Calculated properties

When a surface Hf atom (bonded to 6 O, and to Cl of the adsorbate; 1.6 Å below the adsorbate-free surface's top heavy atom; one of 2 alike) beside the adsorbed product of the step O-H* + TaCl5 → O-TaCl4* + HCl on hydroxylated (1̄11) face of monoclinic-phase HfO₂ bearing 2.3 terminal and 2.3 bridging OH groups per square nanometer (coverage 0.76 per nm²) is calculated with r2SCAN ΔSCF on r2SCAN+rVV10 geometries (remark: its lab check passed, but had no case like this; its calibration, in a metal, may not carry over; the product may have lower forms; less sure for a transition metal in a compound), the Hf 4f7/2 core-electron binding energy (CEBE) from the adsorbate-free substrate's vacuum level on a scale anchored to one measured line is 21.56 eV.